DFT results

1. gaseous RhBr3, name: rhodium tribromide: ωB97M-V//ωB97X-D3(BJ) (remark: not checked against measurements; a ground state's spin is unsure; not a one-electron transition, so may not be a spectrum's first strong band) anion vertical detachment energy 4.82 eV
2. gaseous CHF2CN, name: difluoroacetonitrile: B2GP-PLYP-D3(BJ)//ωB97X-D3(BJ) (remark: not checked against measurements; the ion is at best metastable) anion vertical detachment energy (the anion is much stretched) 2.39 eV
3. gaseous Br2, name: bromine: ωB97M-V//ωB97X-D3(BJ) (remark: not checked against measurements; spin-contaminated) anion vertical detachment energy 3.79 eV
4. gaseous MoCp(allyl)(CO), name: (allyl)(carbonyl)(cyclopentadienyl)molybdenum: B2GP-PLYP-D3(BJ)//ωB97X-D3(BJ) (remark: not checked against measurements) anion vertical detachment energy 1.79 eV
5. gaseous Zn(OH)(Me-amd), name: (N,N'-dimethylacetamidinato)(hydroxo)zinc: ωB97M-V//ωB97X-D3(BJ) (remark: not checked against measurements; the ion is at best metastable) anion vertical detachment energy 0.62 eV
6. gaseous RuH2F, name: fluorodihydridoruthenium: PBE0-D3(BJ)//ωB97X-D3(BJ) (remark: not checked against measurements) anion vertical detachment energy 1.91 eV
7. gaseous RhCl(NH2), name: amidochlororhodium: B2GP-PLYP-D3(BJ)//ωB97X-D3(BJ) (remark: not checked against measurements; an electronic state is unsure) anion vertical detachment energy 2.46 eV
8. gaseous Si(SiMe3)F3, name: trifluoro(trimethylsilyl)silane: r2SCAN-D4//ωB97X-D3(BJ) (remark: not checked against measurements; the ion is at best metastable) anion vertical detachment energy 1.11 eV
9. gaseous ReS, name: rhenium monosulfide: ωB97M-V//ωB97X-D3(BJ) (remark: not checked against measurements; includes a large, rough spin-orbit shift) anion vertical detachment energy 2.31 eV
10. gaseous HfF4(NHMe2), name: (dimethylamine)tetrafluorohafnium: ωB97M-V//ωB97X-D3(BJ) (remark: not checked against measurements; the ion is at best metastable) anion vertical detachment energy 0.81 eV
11. gaseous MnI(CO), name: carbonyliodomanganese: PBE0-D3(BJ)//ωB97X-D3(BJ) (remark: not checked against measurements; probably a little low, as the bonds to iodine come out too short) anion vertical detachment energy 1.64 eV
12. gaseous CF3CN, name: trifluoroacetonitrile: PBE0-D3(BJ)//ωB97X-D3(BJ) (remark: not checked against measurements) anion vertical detachment energy 1.37 eV
13. gaseous CrF5, name: chromium pentafluoride: ωB97M-V//ωB97X-D3(BJ) (remark: not checked against measurements; far from the other functionals) anion vertical detachment energy 6.25 eV
14. gaseous C2HF3, name: trifluoroethylene: r2SCAN-D4//ωB97X-D3(BJ) (remark: not checked against measurements; the ion is at best metastable) anion vertical detachment energy 1.12 eV
15. gaseous RhCl3, name: rhodium trichloride: ωB97M-V//ωB97X-D3(BJ) (remark: not checked against measurements; a ground state's spin is unsure; not a one-electron transition, so may not be a spectrum's first strong band) anion vertical detachment energy 4.94 eV
16. gaseous ReBr, name: rhenium monobromide: CCSD(T)//ωB97X-D3(BJ) (remark: not checked against measurements) anion vertical detachment energy 1.96 eV
17. gaseous MnBr3, name: manganese tribromide: B2GP-PLYP-D3(BJ)//ωB97X-D3(BJ) (remark: not checked against measurements; spin-contaminated) anion vertical detachment energy 5.20 eV
18. gaseous SeH(iPr), name: hydrido(isopropyl)selenium: ωB97M-V//ωB97X-D3(BJ) (remark: not checked against measurements; spin-contaminated; not a one-electron transition, so may not be a spectrum's first strong band; the ion is at best metastable) anion vertical detachment energy (the anion is in loosely held pieces) 2.25 eV
19. gaseous CrO2Cl, name: chlorodioxochromium: r2SCAN-D4//ωB97X-D3(BJ) (remark: not checked against measurements) anion vertical detachment energy 3.43 eV
20. gaseous AlH3(OMe2), name: (dimethyl ether)trihydridoaluminium: PBE0-D3(BJ)//ωB97X-D3(BJ) (remark: not checked against measurements; the ion is at best metastable) anion vertical detachment energy (the anion is in loosely held pieces) 1.26 eV
21. gaseous Si2F6, name: hexafluorodisilane: B2GP-PLYP-D3(BJ)//ωB97X-D3(BJ) (remark: not checked against measurements) anion vertical detachment energy 2.28 eV
22. gaseous WCl(NH2), name: amidochlorotungsten: PBE0-D3(BJ)//ωB97X-D3(BJ) (remark: not checked against measurements) anion vertical detachment energy 1.11 eV
23. gaseous SiCl2(NMe2)2, name: dichlorobis(dimethylamino)silane: PBE0-D3(BJ)//ωB97X-D3(BJ) (remark: not checked against measurements; the ion is at best metastable) anion vertical detachment energy 1.98 eV
24. gaseous RuF2(CO)2, name: dicarbonyldifluororuthenium: r2SCAN-D4//ωB97X-D3(BJ) (remark: not checked against measurements) anion vertical detachment energy 4.25 eV